Q: What does r2SCAN give for EuCo2P2 [I4/mmm]?
A: The density ρ is 7.15 g/cm³, the cohesive energy is 4.59 eV atom⁻¹ and the D(E_F) is 0.63 per eV per atom.

Q: What does r2SCAN give for YAgTe2 [Pnma, #62]?
A: The density ρ is 6.03 g/cm³, the decomposition energy (negative if stable) is 9 meV per atom and the cohesive energy is 3.97 eV atom⁻¹.
In experiments on YAgTe2 (trigonal, CuScS2 type, P3m1), the density is 6.6 g/cm³ (X-ray).

Task: estimate the r2SCAN result for Rh2CuGa [Fm-3m, #225].
Answer: density ρ 10.77 g/cm³, decomposition energy (negative if stable) 18 meV per atom, cohesive energy 4.81 eV atom⁻¹ and D(E_F) 0.80 per eV per atom

Task: estimate the r2SCAN result for CaYAlO4 [I4mm, #107].
Answer: density ρ 4.67 g/cm³, decomposition energy (negative if stable) 16 meV per atom and cohesive energy 6.53 eV atom⁻¹

Task: estimate the r2SCAN result for LaNiSi [Pnma, #62] (nonmagnetic calculation).
Answer: density ρ 6.73 g/cm³, cohesive energy 5.09 eV atom⁻¹ and D(E_F) 0.591 per eV per atom

Q: What does r²SCAN+rVV10 give for Li2PbZnO4 [Pc, #7]?
A: The density ρ is 6.02 g/cm³, the decomposition energy (negative if stable) is 29 meV per atom and the cohesive energy is 4.04 eV atom⁻¹.

Task: estimate the r²SCAN+rVV10 result for ordered ThNI0.5Br0.5 [P4mm, #99].
Answer: density ρ 8.09 g/cm³, decomposition energy (negative if stable) 7 meV per atom and cohesive energy 6.36 eV atom⁻¹

Q: What does r²SCAN+rVV10 give for ScZr2Po4Te2 [C2/m]?
A: The density ρ is 7.55 g/cm³, the decomposition energy (negative if stable) is 33 meV per atom and the D(E_F) is 0.23 per eV per atom.

Task: estimate the r²SCAN+rVV10 result for La2PCl2 [R-3m, #166].
Answer: density ρ 4.37 g/cm³, decomposition energy (negative if stable) 3 meV per atom, cohesive energy 5.25 eV atom⁻¹ and D(E_F) 0.32 per eV per atom

Task: estimate the r²SCAN+D4 result for ordered Ge0.6Si0.4Te [Cm, #8].
Answer: density ρ 5.58 g/cm³

Task: estimate the r2SCAN result for AlOF [Pmn21, #31].
Answer: density ρ 3.67 g/cm³, decomposition energy (negative if stable) 89 meV per atom and cohesive energy 5.91 eV atom⁻¹

Task: estimate the r²SCAN+rVV10 result for Ba3Al2Si2H4 [R-3m].
Answer: density ρ 3.79 g/cm³, decomposition energy (negative if stable) 31 meV per atom and cohesive energy 3.57 eV atom⁻¹

Q: What does r2SCAN give for CoCuGa [P2/m, #10]?
A: The density ρ is 9.09 g/cm³, the decomposition energy (negative if stable) is 46 meV per atom, the cohesive energy is 3.90 eV atom⁻¹ and the D(E_F) is 0.34 per eV per atom.

Task: estimate the r²SCAN+rVV10 result for HgAsO3 [P-31m].
Answer: density ρ 6.91 g/cm³, decomposition energy (negative if stable) -8 meV per atom and cohesive energy 3.56 eV atom⁻¹

Q: What does r²SCAN+rVV10 give for ZrSe2 [Fd-3m, #227]?
A: The density ρ is 5.30 g/cm³ and the cohesive energy is 5.35 eV atom⁻¹.
Measurements on ZrSe2 (P-3m1) find a cohesive energy of 5.09 eV per atom (heats of formation). Measurements on ZrSe2 (hexagonal, P-3m1) find a density of 5.48 g/cm³.

Task: estimate the r2SCAN result for Zr2SiAs3 [Pmc21, #26].
Answer: density ρ 6.48 g/cm³, decomposition energy (negative if stable) 19 meV per atom, cohesive energy 5.02 eV atom⁻¹ and D(E_F) 0.20 per eV per atom

Task: estimate the r²SCAN+rVV10 result for TlSbO2 [P2/c, #13].
Answer: density ρ 7.59 g/cm³ and cohesive energy 3.93 eV atom⁻¹

Task: estimate the r2SCAN result for LuCuGa3 [Cmcm, #63].
Answer: density ρ 8.70 g/cm³, decomposition energy (negative if stable) 7 meV per atom, cohesive energy 3.79 eV atom⁻¹ and D(E_F) 0.18 per eV per atom

Task: estimate the r²SCAN+rVV10 result for Ac2C2Te [C2/m, #12].
Answer: density ρ 7.77 g/cm³, decomposition energy (negative if stable) -70 meV per atom, cohesive energy 6.06 eV atom⁻¹ and D(E_F) 0.35 per eV per atom

Q: What does PBEsol give for Hf2Mo3C4 [C2/m, #12]?
A: The density ρ is 10.67 g/cm³ and the D(E_F) is 0.47 per eV per atom.

Q: What does r²SCAN+rVV10 give for RhTeI [P-3m1, #164]?
A: The density ρ is 7.38 g/cm³, the decomposition energy (negative if stable) is 9 meV per atom, the cohesive energy is 3.64 eV atom⁻¹ and the D(E_F) is 0.25 per eV per atom.

Task: estimate the r²SCAN+rVV10 result for KSrSb [Pnma].
Answer: density ρ 3.50 g/cm³, decomposition energy (negative if stable) -41 meV per atom and cohesive energy 2.87 eV atom⁻¹

Q: What does r2SCAN give for ScNbO4 [C2/m]?
A: The density ρ is 4.08 g/cm³, the decomposition energy (negative if stable) is 21 meV per atom and the cohesive energy is 6.98 eV atom⁻¹.

Task: estimate the r2SCAN result for ReCoP [Pnma, #62].
Answer: density ρ 13.04 g/cm³, decomposition energy (negative if stable) 82 meV per atom, cohesive energy 5.52 eV atom⁻¹ and D(E_F) 0.35 per eV per atom